{"formula": "trigonal Zn2SeS", "sg": "P3m1", "xc": "HSE06", "calculated band gap [eV]": 2.66}
{"formula": "rhombohedral RhInF6", "sg": "R-3", "xc": "r2SCAN", "volume [Å^3/atom]": 13.1}
{"formula": "monoclinic Cr2W5V5", "sg": "C2/m", "xc": "r2SCAN", "ε_2^inter(0.5 eV)": 104, "ε_2^inter(0.75 eV)": 51, "ε_2^inter(1 eV)": 38, "ε_2^inter(1.25 eV)": 33, "ε_2^inter(1.5 eV)": 30, "ε_2^inter(2 eV)": 27}
{"formula": "rhombohedral AuRu2CoLa6", "sg": "R3", "xc": "r2SCAN", "bare conduction-electron plasma energy E_p [eV]": 2.22, "lowest principal unscreened plasma frequency [eV]": 2.08, "lowest bulk plasmon energy [eV]": 10.74, "plasmonic quality factor −ε_1/ε_2 at 633 nm": 0.05, "absorptance averaged over the solar spectrum in the opaque limit [%]": 42, "visible light transmittance of a 10 nm film [%]": 21}
{"formula": "monoclinic PuScLi2Se4", "sg": "P2/m", "xc": "r2SCAN", "ΔH_f [eV/atom]": -1.77}
{"formula": "rhombohedral Sn2PbAs2", "sg": "R-3m", "xc": "r²SCAN+rVV10", "average Bader charge of Pb [e]": 0.68, "average Bader charge of Sn [e]": 0.49, "average Bader charge of As [e]": -0.83}
{"formula": "Li2PbGeSe4", "sg": "Cm", "xc": "HSE06", "calculated minimum direct band gap [eV]": 2.58, "calculated band gap in the presence of spin-orbit coupling [eV]": 1.77, "calculated min. direct gap (incl. SOC) [eV]": 1.84}
{"formula": "ZnMn2(PO4)2", "sg": "C2/c", "xc": "r²SCAN+U", "spacing between the uppermost valence band and the next one of like spin [eV]": 0.00}
{"formula": "cubic AlCuIrTa", "sg": "F-43m", "xc": "HSE06", "calculated minimum direct band gap [eV]": 1.69, "calculated band gap in the presence of spin-orbit coupling [eV]": 0.73, "calculated min. direct gap (incl. SOC) [eV]": 1.51}
{"formula": "BaMg7Al5", "sg": "Imm2", "xc": "r2SCAN", "elastic constant C44 [GPa]": 29.8, "elastic constant C55 [GPa]": 32.0, "elastic constant C66 [GPa]": 28.8}
{"formula": "monoclinic TmCe2K3S6", "sg": "C2/m", "xc": "r²SCAN+rVV10", "remark": "4f levels left out", "E_hull [meV per atom]": 9, "calculated density [g/cm3]": 3.91, "total magnetization excluding the 4f moments of thulium [μB per formula unit]": 0.00}
{"formula": "tetragonal Na2FrAsS4", "sg": "I-42m", "xc": "r²SCAN+SOC", "band gap E_g including spin-orbit coupling (r2SCAN) [eV]": 2.38}
{"formula": "NaGe3P3", "sg": "Pmc21", "xc": "r2SCAN", "electron effective mass m* [m_0]": 0.42}
{"formula": "tetragonal GaNb2Sb3", "sg": "P-4m2", "xc": "r2SCAN", "ΔH_f [eV/atom]": -0.32}
{"formula": "orthorhombic W2Ti", "sg": "Fmmm", "xc": "r2SCAN", "plasma frequency ω_p [eV]": 6.01, "rms electron group velocity at E_F [×10⁵ m/s]": 5.11, "electrical resistivity times electron MFP [×10⁻¹⁶ Ω m²]": 7.67, "smallest principal plasma frequency [eV]": 5.45, "largest intraband plasma frequency [eV]": 6.54, "ρλ product along the best axis [×10⁻¹⁶ Ω m²]": 6.55}
{"formula": "monoclinic KSb", "sg": "P21/c", "xc": "r²SCAN+rVV10", "⟨V_Bader⟩(K) [Å^3]": 24.1, "⟨V_Bader⟩(Sb) [Å^3]": 50.8}
{"formula": "orthorhombic Er2EuS4", "sg": "Pnma", "xc": "HSE06", "remark": "4f levels left out", "calculated minimum direct band gap [eV]": 1.65}
{"formula": "tetragonal Sn2RuCoLa6", "sg": "I4/mmm", "xc": "r2SCAN", "calculated band gap [eV]": 0.00}
{"formula": "tetragonal HgAgTlF6", "sg": "P42nm", "xc": "HSE06", "calculated band gap [eV]": 1.19}
{"formula": "tetragonal SnZrTe", "sg": "P4/nmm", "xc": "r2SCAN", "elastic constant C11 [GPa]": 154, "elastic constant C12 [GPa]": 65.4, "elastic constant C13 [GPa]": 46.8, "elastic constant C33 [GPa]": 169, "elastic constant C44 [GPa]": 54.9, "elastic constant C66 [GPa]": 80.9}
{"formula": "Zr6In2C", "sg": "P4/mmm", "xc": "r2SCAN", "electronic DOS at the Fermi energy [per eV per atom]": 0.75}
{"formula": "tetragonal Sn2CuRhLa", "sg": "P4/nmm", "xc": "r2SCAN", "volume [Å^3/atom]": 21.8}
{"formula": "cubic V2Cr2OF6", "sg": "Fd-3m", "xc": "r²SCAN+U", "average Bader charge of Cr [e]": 1.55, "average Bader charge of V [e]": 1.61, "average Bader charge of O [e]": -1.36, "average Bader charge of F [e]": -0.83}
{"formula": "tetragonal Pd9V2Sc", "sg": "P4/mmm", "xc": "r2SCAN", "product of resistivity and electron mean free path along the least favourable axis [×10⁻¹⁶ Ω m²]": 64.3}